1. YLaPdCu [No. 216], at the lattice parameters of YScPdCu: HISS electronic DOS in a window of about ±0.2 eV centered on the Fermi energy 0.558 states/eV per atom, mean magnitude of the group velocity on the Fermi surface 5.212 10⁵ m/s
2. RbNaIn2Si2 [P4mm], on the lattice of KNaIn2Si2: hybrid DFT (HSE06) electronic DOS in a window of about ±0.2 eV centered on the Fermi energy 0.126 states/eV per atom
3. Ta3NbW2C3 [No. 156]: optB86b-vdW electronic DOS in a window of about ±0.2 eV centered on the Fermi energy 0.352 states/eV per atom
4. SrIrGe2 [No. 166]: DFT-PBEsol electronic DOS in a window of about ±0.2 eV centered on the Fermi energy 0.580 states/eV per atom, mean magnitude of the group velocity on the Fermi surface 4.126 10⁵ m/s, Voigt–Reuss–Hill shear modulus 33.46 GPa, Hill-averaged Young's modulus 88.78 GPa, elastic stiffness coefficient c11 178.8 GPa, elastic stiffness coefficient c12 92.32 GPa